r2SCAN meta-GGA gives Ca7HfN6 (Ibam, orthorhombic) a gap slope with pressure of 24.7 meV/GPa, a theoretical gap slope with log volume of -2.06 eV, a theoretical least direct gap slope with log volume of -1.26 eV and a hydrostatic bulk modulus of 83.3 GPa.
r2SCAN meta-GGA predicts that LiErSe2 (R-3m, rhombohedral) (remark: 4f levels left out) has a gap slope with pressure of -90.1 meV/GPa, a theoretical gap slope with log volume of 4.03 eV and a hydrostatic bulk modulus of 44.7 GPa.
r2SCAN+rVV10 predicts that C13H11FO4 (P-1, triclinic) has a gap slope with pressure of -78.2 meV/GPa, a theoretical gap slope with log volume of 0.95 eV, a theoretical least direct gap slope with log volume of 1.12 eV and a hydrostatic bulk modulus of 12.2 GPa.
r2SCAN+U gives Sr2CrO4Cl (Pbcm, orthorhombic) a gap slope with pressure of 5.0 meV/GPa, a theoretical gap slope with log volume of -0.27 eV, a theoretical least direct gap slope with log volume of 0.01 eV, a log moment slope with log volume of 0.10 and a hydrostatic bulk modulus of 54.1 GPa.